Q: What does r²SCAN molecular dynamics give for the recoil ejection of Ir from the surface of clean Ir(100) surface (outermost iridium atom, bonded to 8 Ir neighbors in the surface, launched outward along the normal with 9.032 eV, 1.18 nm² surface cell at 0 K, one trajectory)?
A: The gain in potential energy (at 17.32 fs) is 1.12 eV, the gain in potential energy (at 37.23 fs) is 2.32 eV, the gain in potential energy (at 59.12 fs) is 3.61 eV, the gain in potential energy (at 79.94 fs) is 4.90 eV, the gain in potential energy (at 109.92 fs) is 6.40 eV and the gain in potential energy (at 145.58 fs) is 7.41 eV.

Q: What does optB88-vdW//rev-vdW-DF2 give for the reaction HfH(NH2)CpCl* → HfHCpCl* + NH2* on Hf/N-terminated HfN(100) (remark: this method puts whole depositions too far uphill)?
A: The reaction energy (each species adsorbed separately) is 0.72 eV.

Task: estimate the r²SCAN+rVV10 result for Sr+Ti co-substituted rocksalt AlN (cation-site fractions: 8.33% Sr, 8.33% Ti) (zero stress, one Al₄₀Sr₄Ti₄N₄₈ special quasirandom structure (SQS)) (remark: the same calculation in HSE06 missed its lab check).
Answer: calculated band gap (counting any defect levels) 1.81 eV

Q: What does HSE06 on r²SCAN geometries give for an O atom (bonded to 2 In and 2 Ga; 3.25 Å from the defect) at an O vacancy holding one H (charge -1; as H on metal; the missing O was bonded to 1 In, 1 Ga and 1 Zn; nearest metals In at 1.9 Å, Ga at 2.0 Å, Zn at 2.4 Å, In at 2.5 Å and Ga at 3.0 Å) in a-In–Ga–Zn–O with cation ratio In:Ga:Zn = 3:2:1 (remark: such values missed their lab check; a learned potential made the glass; it may ionize in a larger cell; metals trap two of the electrons, and in HSE06 such forms are almost never as stable as charge +1; includes a lasting rearrangement of the glass; the sign means little, as η is near 1)?
A: The quadrupole coupling C_Q of ¹⁷O is -2.44 MHz.

Task: estimate the r²SCAN+rVV10 result for Bi_5 on W(110)-(2×1)-O (0.5 ML, threefold hollow sites) (minimum-energy configuration found, non-reacted with the surface) (remark: this method missed its lab check; the flat form isn't level).
Answer: binding energy per atom against isolated adatoms (positive if bound) -0.20 eV, binding energy per atom against free atoms (positive if bound) 2.80 eV and energy to split into adsorbed clusters of 3 and 2 atoms -0.82 eV

Task: estimate the rev-vdW-DF2//r²SCAN+rVV10 result for the reaction WF6 → WF5* + F* (dissociative adsorption) on bare α-quartz SiO2(0001), closed by siloxane bridges (1.44 nm² cell) (remark: r2SCAN+rVV10 missed its lab check on barriers; another bond may react more easily; may be largely strain).
Answer: reverse barrier 0.06 eV

Q: What does HSE06 on r²SCAN geometries give for an O atom (bonded to 2 In and 2 Zn; 3.19 Å from the defect) at an O vacancy with one H 4.3 Å away (charge -1; as H on metal; the missing O was bonded to 2 In and 2 Zn; the metals nearest to the vacant site are In at 1.7 Å, Zn at 1.9 Å, Zn at 2.0 Å, Zn at 2.6 Å and Zn at 3.3 Å) in a-In–Ga–Zn–O with cation ratio In:Ga:Zn = 1:1:2 (remark: such values missed their lab check; a learned potential made the glass; it may ionize in a larger cell; metals trap two of the electrons, and in HSE06 such forms are almost never as stable as charge +1; includes a lasting rearrangement of the glass)?
A: The quadrupole coupling C_Q of ¹⁷O is -2.16 MHz.

Q: What does HISS give for the Zn–Cu complex (Zn_Si–Cuᵢ) in silicon (spin state with total moment 2 μB for defect charge +1 and 1 μB for defect charge 0) (remark: the spin is unsure; such values missed their lab check)?
A: The relaxation energy (charge +1, from the geometry of charge 0) is 0.13 eV, the Huang Rhys factor (charge +1, from the geometry of charge 0) is 6.6, the effective phonon energy (charge +1, along the +1/0 configuration coordinate) is 20 meV, the relaxation energy (charge 0, from the geometry of charge +1) is 0.15 eV, the Huang Rhys factor (charge 0, from the geometry of charge +1) is 6.9 and the effective phonon energy (charge 0, along the +1/0 configuration coordinate) is 22 meV.